Computed values

Mo((CH3)3CN)(N(CH3)2)2 adsorbed on Si-terminated Mo3Si(110) was studied in rev-vdW-DF2, where its nearest surface Si distance from adsorbate Mo equals 2.44 angstrom, its shortest Mo(adsorbate)–Mo(surface) bond length equals 3.04 angstrom, its nearest surface Si distance from adsorbate N equals 1.88 angstrom, its C-C bond length of the adsorbed species equals 1.54 angstrom, its longest molybdenum-nitrogen bond length in the adsorbate equals 2.25 angstrom and its longest carbon-nitrogen bond length in the adsorbate equals 1.48 angstrom.

Within rev-vdW-DF2, MoO₂I adsorbed on Si-terminated t-MoSi₂(112) (remark: the surface itself rearranges) is found to have a nearest surface Si distance from adsorbate Mo of 2.56 angstrom, a shortest Mo(adsorbate)–Mo(surface) bond length of 3.28 angstrom, a nearest surface Si distance from adsorbate O of 1.68 angstrom, a length of the Mo–I bond in the adsorbed state of 2.77 angstrom and a longest molybdenum-oxygen bond length in the adsorbate of 1.94 angstrom.